Task: estimate the r2SCAN+U result for monoclinic Gd3BiTi4O14 in #4.
Answer: average volume per atom 12.1 Å³/atom

Task: estimate the phonons at Γ and the response to a field (r2SCAN+rVV10) result for tetragonal ordered In0.5Al0.5P in #122 (temperature: 300, bands: hse06, carriers: holes, doping: 19).
Answer: static dielectric constant εs (AMSET input) 10.9 and effective phonon energy for polar optical scattering 45 meV

Task: estimate the r2SCAN+rVV10 result for monoclinic Ca2GeSe3 in #8.
Answer: theoretical density 4.27 g/cm^3, decomposition energy (negative if stable) 57 meV/atom and cohesive energy per atom 4.35 eV/atom

Q: What does strained cells' stresses (r2SCAN+rVV10) give for Hf3Te2Se4 in P31m (temperature: 300, carriers: electrons, doping: 19)?
A: The longitudinal modulus used as AMSET input is 61 GPa.